Simulation summary

When Ru<sub>2</sub>PtNi [Cmmm] (+2.4% biaxial strain in the (100) plane, other dimensions held) is calculated with r2SCAN, the DOS near E<sub>F</sub> (about ±0.2 eV) is 1.504 states/eV per atom, the average electron speed at the Fermi level is 3.534 10⁵ m/s, the isotropically averaged Drude plasma energy is 7.302 eV, the (ρλ)_avg over directions is 4.357 10⁻¹⁶ Ω m², the E<sub>strained</sub> − E<sub>unstrained</sub> is 29.08 meV per atom and the ⟨σ<sub>∥</sub>⟩ (tension positive) is 13.50 GPa. When Lu<sub>2</sub>Ni<sub>2</sub>Te [P-6m2] is calculated with LDA+U+SOC, the DOS near E<sub>F</sub> (about ±0.2 eV) is 1.121 states/eV per atom. When RuRh [P4/nmm] is calculated with HSE06, the DOS near E<sub>F</sub> (about ±0.2 eV) is 0.818 states/eV per atom and the average electron speed at the Fermi level is 7.043 10⁵ m/s. We ran HSEsol on Pd2Fe7 [P-31m] (on the lattice of Co2Fe7) and found that its DOS near E<sub>F</sub> (about ±0.2 eV) is 0.386 states/eV per atom, its spin polarisation near the Fermi level is -58.99 % and its maximum local spin moment is 2.848 Bohr magnetons. When Ir<sub>2</sub>PdGa<sub>3</sub> [P4/mmm] is calculated with optB88-vdW, the DOS near E<sub>F</sub> (about ±0.2 eV) is 0.275 states/eV per atom. When SrPtP [P-6m2] is calculated with HSE06, the DOS near E<sub>F</sub> (about ±0.2 eV) is 0.335 states/eV per atom and the average electron speed at the Fermi level is 7.943 10⁵ m/s. We ran OFR2 on Zn4LaCd [P4/mmm] and found that its DOS near E<sub>F</sub> (about ±0.2 eV) is 0.400 states/eV per atom. When Pt<sub>3</sub>Pd [Cmmm] is calculated with r2SCAN-L, the DOS near E<sub>F</sub> (about ±0.2 eV) is 1.943 states/eV per atom and the average electron speed at the Fermi level is 3.043 10⁵ m/s.